Simulation summary

compound  symmetry  case  functional  remark  result
Sc₂S₂Te  Immm, No. 71  +3% biaxial strain parallel to (001), zero out-of-plane strain  GGA-PBEsol  -  computed bandgap 0.78 eV
In₄NAs₃  P3m1, No. 156  -  v2-sregTM  -  average DOS within approximately ±0.2 eV of the Fermi level 0.084 states/eV per atom
LaSr3Pd  I4mm  -  WC  -  E_f -0.19 eV per atom
C₄H₃N₃  Pc, No. 7  -  r2SCAN+D4  -  E_f 0.04 eV per atom
Ru₃Te₄  R3̄m, No. 166  -  OFR2  -  computed bandgap 0.00 eV
CdSn3O4  I4mm  -  r²SCAN  -  electron effective mass 0.69 m_0
AuZn₅Ga₄  R3̄m, No. 166  -  GGA-PBEsol  -  bulk modulus K 80 GPa
NbCo₂Ir  Fm3̄m, No. 225  -  GGA-PBEsol  -  mean atomic volume 12.9 Å³/atom
Co₂AlPb₂  P3̄m1, No. 164  -  MACE-MPA-0 (machine-learned potential)  -  E_f 0.08 eV per atom
W3MoSe2Te6  P3m1  -  HSE  -  computed bandgap 0.65 eV
NaInHfF6  P312  -  GLLB-SC  doubtful  electron effective mass 0.93 m_0
Au₅In  R32, No. 155  -  r²SCAN  -  lattice parameter a 5.047 Å; lattice parameter c 14.76 Å; mass density 16.82 g/cm3; avg. NN distance r_NN 2.905 Å; minimum Au–neighbor distance d_min 2.895 Å